{"formula": "titanium manganese antimonide (TiMn2Sb)", "sg": "Fm-3m", "case": "(110) slab, film 8.5 angstroms in thickness", "xc": "GGA-PBEsol", "remark": "doubtful", "density of states within about 0.2 eV of the Fermi energy [states/eV per atom]": 0.809, "near-EF spin polarization [%]": -40.91, "highest spin magnetic moment among all atomic sites [μ_B]": 2.175}
{"formula": "Mg3Y3PtSi2", "sg": "P-62m", "case": "(10-10) surface, 6.2 Å film", "xc": "HISS+SOC", "density of states within about 0.2 eV of the Fermi energy [states/eV per atom]": 0.284}
{"formula": "HfRhCuAl intermetallic", "sg": "F-43m", "case": "(110) slab, film 4.4 angstroms in thickness", "xc": "GGA-PBEsol", "density of states within about 0.2 eV of the Fermi energy [states/eV per atom]": 1.052}
{"formula": "ZnInSn intermetallic", "sg": "F-43m", "case": "(110) slab, film 13.9 angstroms in thickness", "xc": "HSE06", "remark": "doubtful", "density of states within about 0.2 eV of the Fermi energy [states/eV per atom]": 0.409}
{"formula": "NbAu2", "sg": "Cmcm", "case": "(001) surface, 4.8 Å film", "xc": "HSE06", "density of states within about 0.2 eV of the Fermi energy [states/eV per atom]": 0.309}
{"formula": "cobalt nickel silicide (CoNiSi2)", "sg": "P2_1", "xc": "LDA", "density of states within about 0.2 eV of the Fermi energy [states/eV per atom]": 0.405}
{"formula": "BaMg2AgZn intermetallic", "sg": "I4mm", "case": "(100) slab, film 6.8 angstroms in thickness", "xc": "HSE06", "remark": "doubtful", "density of states within about 0.2 eV of the Fermi energy [states/eV per atom]": 0.664}
{"formula": "Sc2InN", "sg": "Cmcm", "case": "(001) surface, 9.0 Å film", "xc": "HSE06", "density of states within about 0.2 eV of the Fermi energy [states/eV per atom]": 0.373}
{"formula": "Mg3WRh4", "sg": "I4/mmm", "case": "(100) surface, 8.7 Å film", "xc": "WC", "density of states within about 0.2 eV of the Fermi energy [states/eV per atom]": 0.503}
{"formula": "Sc2Cu2Bi intermetallic", "sg": "P4/mbm", "case": "(101) slab, film 5.0 angstroms in thickness", "xc": "GGA-PBEsol", "density of states within about 0.2 eV of the Fermi energy [states/eV per atom]": 0.970}
{"formula": "Sc2RuZn2", "sg": "I4/mmm", "case": "(101) surface, 12.6 Å film", "xc": "GGA-PBEsol", "remark": "doubtful", "density of states within about 0.2 eV of the Fermi energy [states/eV per atom]": 0.447}
{"formula": "FePd3 intermetallic", "sg": "R-3m", "case": "(11-20) slab, film 6.8 angstroms in thickness", "xc": "GGA-PBEsol", "density of states within about 0.2 eV of the Fermi energy [states/eV per atom]": 1.047, "near-EF spin polarization [%]": -23.01, "highest spin magnetic moment among all atomic sites [μ_B]": 3.180}
{"formula": "iron cobalt gallium silicide (FeCoGaSi)", "sg": "F-43m", "case": "(110) slab, film 3.9 angstroms in thickness", "xc": "r²SCAN", "remark": "doubtful: the cells may be in different spin or electronic states, so their differences needn't come from the stated change", "density of states within about 0.2 eV of the Fermi energy [states/eV per atom]": 0.649}
{"formula": "Zr5MoRh4 intermetallic", "sg": "P4/mmm", "xc": "rMS-RPBEl", "density of states within about 0.2 eV of the Fermi energy [states/eV per atom]": 0.798}
{"formula": "Hf2Co2Zn intermetallic", "sg": "Immm", "case": "(010) slab, film 10.3 angstroms in thickness", "xc": "mBEEF", "density of states within about 0.2 eV of the Fermi energy [states/eV per atom]": 0.740}
{"formula": "SrZn2Sn2 intermetallic", "sg": "P2_1/m", "xc": "HSE06", "density of states within about 0.2 eV of the Fermi energy [states/eV per atom]": 0.162}
{"formula": "TaWO4", "sg": "Pmn21", "case": "(100) surface, 6.9 Å film", "xc": "LDA", "density of states within about 0.2 eV of the Fermi energy [states/eV per atom]": 0.172}
{"formula": "orthorhombic Cu3Ge", "xc": "r²SCAN+D3(BJ)", "density of states within about 0.2 eV of the Fermi energy [states/eV per atom]": 0.266}
{"formula": "Co2TlSe2", "sg": "I4/mmm", "case": "(101) surface, 10.9 Å film", "xc": "BEEF-vdW", "density of states within about 0.2 eV of the Fermi energy [states/eV per atom]": 0.879, "highest spin magnetic moment among all atomic sites [μ_B]": 0.044}
{"formula": "orthorhombic GdTiO3", "case": "(100) slab, film 5.6 angstroms in thickness", "xc": "GGA-PBEsol", "density of states within about 0.2 eV of the Fermi energy [states/eV per atom]": 0.395, "near-EF spin polarization [%]": -94.04, "highest spin magnetic moment among all atomic sites [μ_B]": 6.713}
{"formula": "RhGa4", "sg": "P-421c", "case": "(101) surface, 7.9 Å film", "xc": "r²SCAN", "remark": "doubtful", "density of states within about 0.2 eV of the Fermi energy [states/eV per atom]": 0.223}
{"formula": "BaPtIn2 intermetallic", "sg": "Cmcm", "case": "(110) slab, film 8.4 angstroms in thickness", "xc": "GGA-PBEsol", "density of states within about 0.2 eV of the Fermi energy [states/eV per atom]": 0.565}
{"formula": "HfZrAuAg", "sg": "P4mm", "case": "(110) surface, 7.3 Å film", "xc": "r²SCAN+SOC", "density of states within about 0.2 eV of the Fermi energy [states/eV per atom]": 0.772}
{"formula": "AgC2S2O6F6", "sg": "P-1", "case": "sheet, 2 layers", "xc": "r²SCAN+D3(BJ)", "density of states within about 0.2 eV of the Fermi energy [states/eV per atom]": 0.129}
{"formula": "TiPd4 intermetallic", "sg": "I4/m", "case": "(110) slab, film 13.1 angstroms in thickness", "xc": "HSE06", "density of states within about 0.2 eV of the Fermi energy [states/eV per atom]": 0.621}
{"formula": "V10Co intermetallic", "sg": "C2/m", "case": "(100) slab, film 10.4 angstroms in thickness", "xc": "r²SCAN+rVV10", "density of states within about 0.2 eV of the Fermi energy [states/eV per atom]": 1.165}
{"formula": "lanthanum aluminum antimonide (La6AlSb2)", "case": "(10-10)-cut slab, roughly 7 angstroms thick, using the ordered phase's crystallographic axes, outermost lanthanum atoms replaced by yttrium", "xc": "r²SCAN", "density of states within about 0.2 eV of the Fermi energy [states/eV per atom]": 1.595}
{"formula": "EuRu2As2", "case": "(101) film, about 8 Å thick, with P for the outermost As", "xc": "HSE06", "density of states within about 0.2 eV of the Fermi energy [states/eV per atom]": 0.470, "near-EF spin polarization [%]": 33.86, "highest spin magnetic moment among all atomic sites [μ_B]": 6.963}
{"formula": "MgPd5Al4 intermetallic", "sg": "P4/mmm", "case": "(101) slab, film 8.9 angstroms in thickness", "xc": "MS-PBEl", "density of states within about 0.2 eV of the Fermi energy [states/eV per atom]": 0.388}
{"formula": "Sc2Fe3Cu", "sg": "P63/mmc", "case": "(10-10) surface, 4.2 Å film", "xc": "r²SCAN+rVV10", "density of states within about 0.2 eV of the Fermi energy [states/eV per atom]": 0.849, "near-EF spin polarization [%]": -44.96, "highest spin magnetic moment among all atomic sites [μ_B]": 2.829}
{"formula": "hafnium niobium nitride (Hf3NbN4)", "sg": "R-3m", "case": "(11-20) slab, film 4.7 angstroms in thickness", "xc": "r²SCAN+rVV10", "density of states within about 0.2 eV of the Fermi energy [states/eV per atom]": 0.689}
{"formula": "CoPtZn2", "sg": "Fm-3m", "case": "(110) surface, 4.2 Å film", "xc": "LDA+SOC", "density of states within about 0.2 eV of the Fermi energy [states/eV per atom]": 1.406, "highest spin magnetic moment among all atomic sites [μ_B]": 1.205, "largest magnitude of the atomic orbital moment μL [μ_B]": 0.152}